First-principles data

amorphous InGaZnO4, O atom (bonded to 1 In, 1 Ga and 1 Zn; 3.03 Å from the defect) at an O vacancy holding two H (charge +2; as one H on metal and a hydroxyl; the missing O was bonded to 1 In, 1 Ga and 1 Zn; nearest metals Zn at 1.9 Å, Ga at 2.0 Å, In at 2.5 Å, Ga at 2.7 Å and Ga at 3.1 Å); HSE06 on r2SCAN geometries (remark: such values missed their lab check; a learned potential made the glass); quadrupole coupling C_Q of ¹⁷O -4.00 MHz
amorphous ternary oxide containing indium and gallium in a mole ratio of 2 to 1, O atom (bonded to 2 In and 1 Ga; 2.83 Å from the defect) (the lower in coupling of 2 such) at an O vacancy (charge 0; the missing O was bonded to 3 In and 1 Ga; nearest metals In at 1.7 Å, In at 2.0 Å, Ga at 2.2 Å, In at 2.7 Å and Ga at 3.3 Å); DFT-r2SCAN (remark: such values missed their lab check; a learned potential made the glass; includes a lasting rearrangement of the glass); quadrupole coupling C_Q of ¹⁷O 4.53 MHz; field-gradient asymmetry η 0.67
amorphous indium gallium zinc oxide with an atomic ratio of In:Ga:Zn = 1:1:4, O atom (bonded to 1 In and 3 Zn; 3.41 Å from the defect) at an O vacancy (charge +2; the missing O was bonded to 1 In and 3 Zn; nearest metals Zn at 2.0 Å, Zn at 2.3 Å, In at 2.4 Å, Zn at 2.6 Å and Zn at 3.3 Å); DFT-r2SCAN (remark: such values missed their lab check; a learned potential made the glass); quadrupole coupling C_Q of ¹⁷O 2.88 MHz; field-gradient asymmetry η 0.72
amorphous In-Ga-Zn oxide (In:Ga:Zn = 2:1:1), O atom (bonded to 2 In and 1 Ga; 1.67 Å from the defect) at interstitial H (charge -1; as a hydroxyl; nearest metals Ga at 2.5 Å, Ga at 2.6 Å, In at 2.7 Å, In at 2.7 Å and In at 2.8 Å); DFT-r2SCAN (remark: such values missed their lab check; a learned potential made the glass; metals trap two of the electrons, and in HSE06 such forms are almost never as stable as charge +1; includes a lasting rearrangement of the glass); quadrupole coupling C_Q of ¹⁷O 4.39 MHz; field-gradient asymmetry η 0.37
amorphous In-Ga-Zn oxide (In:Ga:Zn = 10:1:1), O atom (bonded to 3 In; 3.88 Å from the defect) at interstitial H (charge +1; as a hydroxyl; nearest metals In at 2.5 Å, In at 2.6 Å, In at 2.6 Å, In at 2.9 Å and In at 3.1 Å); DFT-r2SCAN (remark: such values missed their lab check; a learned potential made the glass); quadrupole coupling C_Q of ¹⁷O -4.44 MHz; field-gradient asymmetry η 0.81